First-principles data

LDA gives In1 Ru1 Si1 Zr6 in P-6, no. 174 a density of states within about 0.4 eV of the Fermi energy of 1.026 states/eV per atom.

r2SCAN predicts that Au substituting for Mg in MgZn3SSe3 in Cm (1 in 4) has a ΔE<sub>sub</sub> of 4.04 eV.

r2SCAN+rVV10 predicts that an atomically thin sheet of GeO (germanium monoxide) in Pmn2<sub>1</sub>, no. 31 (4 layers) has an average nearest-neighbor distance ⟨d<sub>NN</sub>⟩ of 1.921 angstrom, a vertical distance between the top and bottom atoms of 15.74 angstrom and an average layer spacing d<sub>avg</sub> of 4.530 angstrom.

r2SCAN predicts that a (010)-oriented As1 Ba2 N1 Zn1 surface in P2<sub>1</sub>/m, no. 11 (4.1 Å film) has a calculated bandgap of 1.12 eV.

r2SCAN predicts that the neutral Pd<sub>Nb</sub> defect (next to 9 Nb and 5 Pd) in Nb5 Pd2 in I4/mmm, no. 139 (35-atom cell) has a density of states within about 0.4 eV of the Fermi energy of 0.898 states/eV per atom.

mBEEF gives a neutral In vacancy (site 4 of 8) in In8Te3Se4S in P3m1 (48-atom cell) (remark: doubtful) a net spin magnetisation per cell of 0.428 μ_B and a largest on-site spin moment of 0.041 μ_B.

WC predicts that a (110)-oriented Bi1 Ga2 P1 surface in I-42d, no. 122 (8.3 Å film) (remark: doubtful: it includes the strain energy of another functional's geometry) has a surface energy σ of 0.56 J/m².

HSE06 gives a (11-20) film of LaCrAs2 (about 8 Å thick (on the ordered crystal's own axes), with Y for the outermost La) a calculated bandgap of 0.00 eV.